crystal, symmetry, method, ΔE (vs. Pmn21 phase) [meV atom⁻¹]
CuAu-ordered Ga₀.₅Al₀.₅N, #115, LDA, 9.75